First-principles data

an adlayer of atomic Si on Al/Cu-terminated η2-CuAl(001) (axes b < c < a), 1.23 nm² cell by optB88-vdW//rev-vdW-DF2 (remark: not checked against measurements; at best metastable in rev-vdW-DF2) => E_form per adsorbate (mean, 16.2 nm⁻², reference states SiH4(g), H2(g)) 0.13 eV, E_form per adsorbate (mean, 17.0 nm⁻², reference states SiH4(g), H2(g)) 0.15 eV
the aqueous half-reaction [Ni(H2O2)(O2)(H2O)4]⁺ + e⁻ ⇌ [Ni(HO2)2(H2O)4], ligand, in any protonation state: peroxide by ωB97M-V/SMD//B3LYP-D4 with no outer waters and a literature proton hydration energy (remark: this method missed its lab check; the method's mean absolute error on like measurements is 0.49 V; a ligand is largely a radical, so the oxidation state is only formal) => standard reduction potential vs. SHE 0.35 V
amorphous In-Zn mixed oxide with a molar In-to-Zn ratio of 1:2, O atom (bonded to 4 Zn at 1.92 to 2.02 Å), defect-free, quenched sample 6 by r2SCAN (remark: such values missed their lab check; a learned potential made the glass) => C_Q (e²qQ/h) of ¹⁷O -3.83 MHz, EFG asymmetry parameter η 0.51
N vacancy with added O near the HfO2/GaN(0001) interface, 1.5 Å into the GaN from interface 1, the Ga face, (0001), of GaN against HfO2 by HSE06 (remark: one site in one model; its depth differs with its charge) => total spin magnetisation in charge state -1 0.00 Bohr magnetons, shortest interatomic distance from the O atom to a bonded neighbour, Ga, charge state -1 1.840 Å, IAO atomic charge of O for the defect in charge state -1 -0.76 e
the gas-phase reaction AlMe2(NiPr2) → AlHMe2 + iPrN=CMe2 by PBE0-D3(BJ) (remark: not checked against measurements; the saddle lies below the separated products) => S_TS − S_reactants at 298 K and 1 bar, single step -2 J/(mol K)
Ge(100)-(2×1) with one OH and one H coadsorbed on each dimer in a non-alternating arrangement along the row, surface Ge atom (bonded to H and 3 Ge; 1.6 Å below the adsorbate-free surface's top heavy atom) beside reacted SiHCl3 (split into Cl3HOSi (with OH from the slab, with no bond to the surface) and H (on Ge)), coverage 0.78 per nm² by r2SCAN ΔSCF on r2SCAN+rVV10 geometries (remark: its lab check passed, but had no case like this; a 3p hole stands in for the 3d one; other products may be lower) => E_B(Ge 3d5/2) (adsorbate-free surface E_vac = 0, calibrated to one experimental line) 33.98 eV, Ge 3d5/2 binding energy shift relative to the substrate peak 0.13 eV, Ge 3d5/2 BE shift from the substrate line (initial-state part only) -0.05 eV, ΔBE_final(Ge 3d5/2) vs. substrate peak 0.18 eV
B1 lead(II) sulfide, F_S center, with the pure elements as reservoirs by HSE06 (remark: not checked against measurements) => formation energy ΔE_f with the Fermi level at the center of the bandgap -2.09 eV, preferred defect charge q with the electron chemical potential at mid-gap 1 e, formation energy at the VBM for charge state +1 -2.49 eV
gaseous Fe(CO)4(PMe3), name: tetracarbonyl(trimethylphosphine)iron by ωB97M-V without VV10//ωB97X-D3(BJ) => total dipole moment 4.95 D